First-principles data

tetragonal terbium phosphate; vdW-DF-cx; aggregate shear modulus: 61.8 GPa; Young's modulus (isotropic average): 163 GPa; effective isotropic Poisson ratio: 0.319; elastic stiffness constant C11: 283 GPa; elastic stiffness constant C12: 30.7 GPa; elastic stiffness constant C13: 98.2 GPa
hcp Ru in P63/mmc; RPBE; aggregate shear modulus: 188 GPa; Young's modulus (isotropic average): 465 GPa; effective isotropic Poisson ratio: 0.239; elastic stiffness constant C11: 541 GPa; elastic stiffness constant C12: 171 GPa; elastic stiffness constant C13: 160 GPa; vs measured: shear modulus = 172.7 GPa, Young's modulus = 414 GPa (annealed), Poisson's ratio = 0.251 (hcp), C11 = 576.3 GPa (hexagonal, single crystal, 293 K, ultrasonic), C12 = 187.8 GPa (hcp, single crystal, 298 K), C13 = 167.4 GPa (hexagonal, single crystal, 293 K, ultrasonic)